| compound | space group | case | functional | remark | result |
|---|---|---|---|---|---|
| MgCdZn<sub>4</sub>O<sub>6</sub> | P3 | neutral native Cd interstitial, cell size N<sub>atoms</sub> = 36 | HSE06 | - | calculated maximum gap around the Fermi energy 1.791 eV; calculated E<sub>LUMO</sub> − E<sub>HOMO</sub> 0.000 eV |
| Ca<sub>2</sub>Pt<sub>3</sub>CuGa<sub>4</sub> | P-4m2 | substitutional Sc impurity at the Ca site, 1 out of 8 | HSE06 | - | energy of substitution 0.27 eV |
| Ti<sub>3</sub>B<sub>2</sub> | P4/mbm | substitutional vanadium impurity at the Ti site (12-fold site), 1 out of 18 | MS1 | - | near-Fermi-level density of states (DOS, window half-width ≈ 0.4 eV) 0.893 states/eV per atom |
| Nb2WCN2 | P-6m2 | P on the N site, 1/8 substitution | optB88-vdW | doubtful: it includes the strain energy of another functional's geometry | energy of substitution 2.75 eV |